With PBEsol with Hubbard-I f levels, we obtain for YbBrF (P4/nmm) a computed Eg in the Hubbard-I limit (zero or 4f-level-limited) of 3.0 eV. Calculations on TeO3 (Fd-3m) with DFT (PBE) yield a ΔHf of -0.75 eV per atom. Experimentally, TeO3 (R-3c) has a formation enthalpy of -348 kJ/mol (298 K).